Computed values

MnCu4Hg5 (P4/mmm); vdW-DF2; calculated energy gap 0.00 eV
TlPb2F5 (I4/mmm); r2SCAN+rVV10; bulk modulus 41 GPa
Ga2AlNAs2 (P-3m1), at the lattice parameters of In2AlNAs2; PBEsol+D3(BJ); calculated energy gap 0.00 eV
HfSnSe2Te2 (P3m1); r2SCAN+D3(BJ); ΔH_f -0.75 eV atom⁻¹
L12 NbCo3 (Pm-3m), +0.8% axial strain in the [001] direction; r2SCAN; density of states within about 0.2 eV of the Fermi energy 0.773 states/eV per atom; mean Fermi speed 2.930 10⁵ m/s; E_strained − E_unstrained 0.601 meV/atom; uniaxial stress (tension positive) 2.246 GPa
NbTeSe (P-3m1); r2SCAN+D3(BJ); C33 41.40 GPa; C44 14.85 GPa; Poisson's ratio (Hill) 0.232
LiH4PCO3 (P21/c); r2SCAN+D3(BJ); CBM effective mass 0.61 m_0
Pt2Pd3Cu (P4/mmm), +0.8% axial strain in the [100] direction; r2SCAN; c-axis length 11.25 angstrom; mass density 14.78 g cm⁻³; average nearest-neighbor distance 2.683 angstrom; smallest first-neighbour distance of copper 2.604 angstrom; longest Cu–neighbour distance in the first coordination sphere 2.788 angstrom; mean ε_trans -0.304 %
TaP (I41md), -2% uniaxial strain along [001]; HSE06; volume 15.4 Å3/atom
TiTa6Nb2 (P-3m1); HSE06; density of states within about 0.2 eV of the Fermi energy 1.012 states/eV per atom
MoSn4 (I-42m); LDA (remark: doubtful: it includes the strain energy of another functional's geometry); ΔH_f 0.07 eV atom⁻¹
Li2ZnBr2I2 (P1), +1% axial strain in the [010] direction; optB88-vdW; calculated lowest direct band-gap energy E_dir 3.312 eV